Calculated properties

| Formula | Symmetry | Theory | Result |
|---|---|---|---|
| HfRh4Al3 | R-3m | r2SCAN | real dielectric function ε1(633 nm) 5.7; imaginary permittivity ε″ at 633 nm 16 |
| Sc3Ni7Si4 | C2/m | r2SCAN | n(Sc 3d) per atom summed over filled states 2.0; EF-referenced center of mass of the occupied Sc 3d partial DOS -2.49 eV; n(Ni 3d) per atom summed over filled states 8.9; EF-referenced center of mass of the occupied Ni 3d partial DOS -2.33 eV; n(Si 3p) per atom summed over filled states 3.2; EF-referenced center of mass of the occupied Si 3p partial DOS -3.82 eV |
| SnLaOS2 | P4/nmm, tetragonal | r2SCAN | average QTAIM atomic volume of La 19.2 Å^3; average QTAIM atomic volume of Sn 19.5 Å^3; average QTAIM atomic volume of O 12.6 Å^3; average QTAIM atomic volume of S 28.3 Å^3 |
| AcInNa2I6 | R3, rhombohedral | r²SCAN+rVV10 | ΔHf -1.36 eV/atom |